Calculated properties

At the PET-OMat-S (machine-learned potential) level, In3AlN3Sb (Pm) shows a mean atomic volume of 17.8 A^3/atom.
At the SCC-DFTB (tight binding) level, hexagonal diamond Si (P63/mmc) (+0.5% uniaxial strain along [1-100]) shows a strain energy of 0.256 meV atom⁻¹ and a uniaxial stress (tension positive) of 0.804 GPa.
At the PBE+D3 level, ordered AlSe0.5S0.5 (R3m) shows a mean atomic volume of 23.5 A^3/atom.
At the optB88-vdW level, ordered BaZr0.5Ti0.5O3 (P4/mmm) (-1.5% biaxial strain parallel to (001)) shows a calculated smallest direct gap of 2.304 eV.
At the PBE+SOC level, rubidium auride (Pm-3m) (lattice fixed to that of CsAu) shows an electron effective mass m* of 0.30 mₑ.
At the PBE+D3(BJ) level, W3NbS2Se6 (P3m1) shows a DOS near EF (about ±0.4 eV) of 0.205 states/eV per atom.
According to DFT-r2SCAN, Ge7Se6Te (C2/m) (P = 1.5 GPa) has a calculated band gap of 0.00 eV.
According to DFT (LDA), MoRu (P-6m2) (-0.8% biaxial strain parallel to (0001)) (remark: without LO-TO splitting) has a highest phonon wavenumber at q = 0 (without LO–TO splitting) of 175 cm⁻¹.